BiSbO$_{4}$ (P$\bar{4}$m2) by LAK → DOS within ~0.2 eV of E$_{F}$ 0.149 states/eV per atom
Al2Cu (P-3m1), +1.5% uniaxial strain along [1-100], other dimensions held by GGA-PBE → DOS within ~0.2 eV of E$_{F}$ 0.243 states/eV per atom, mean carrier speed at the Fermi energy 10.02 10⁵ m/s
L12-ordered Cu$_{3}$Ag, (001) biaxial strain, ε = +2% by r²SCAN (remark: doubtful) → DOS within ~0.2 eV of E$_{F}$ 0.261 states/eV per atom
CsCl-type NiGa, (110) biaxial strain, ε = -3% by GGA-PBEsol → DOS within ~0.2 eV of E$_{F}$ 0.411 states/eV per atom, mean carrier speed at the Fermi energy 7.387 10⁵ m/s, E(ε) − E(0) 22.53 meV per atom, mean in-plane normal stress in the tension-positive convention -10.54 GPa
rock-salt InSe (Fm-3m), at 1 GPa by WC+SOC → DOS within ~0.2 eV of E$_{F}$ 0.507 states/eV per atom
Sn5C3 (P-43m) by GGA-PBE → DOS within ~0.2 eV of E$_{F}$ 0.223 states/eV per atom
TaPtS$_{2}$Se$_{2}$ (P$\bar{3}$m1), lattice fixed to that of VPtS$_{2}$Se$_{2}$ by LDA → DOS within ~0.2 eV of E$_{F}$ 0.363 states/eV per atom
Ta$_{3}$C$_{2}$ (R3m) by GGA-PBE → DOS within ~0.2 eV of E$_{F}$ 0.434 states/eV per atom, G$_{H}$ 134.6 GPa, Young's modulus E in the Hill approximation 346.2 GPa, elastic stiffness constant C$_{11}$ 472.6 GPa, elastic stiffness constant C$_{12}$ 149.1 GPa, elastic stiffness constant C$_{13}$ 179.1 GPa